Simulation summary

| formula | case | method | remark | energy of the molecule beside the bond before it reacts (relative to the free gas and the empty glass) [eV] |
|---|---|---|---|---|
| a-SiCN:H with 39 at.% H (modeled as Si$_{36}$N$_{22}$C$_{28}$H$_{54}$) | reaction Si-C + H2 → Si-H + H-C of one molecule with one Si-C bond, local environment of one typical 1.85 Å bond: 1 H, 1 N and 2 C around the attacked Si, 1 H and 3 Si around the departing C, with angles of 106°, 110° and 116° to the bond at the latter | PBE0-D3(BJ) on r2SCAN+rVV10 geometries | not checked against measurements; the glass is a bond-switching model | -0.13 |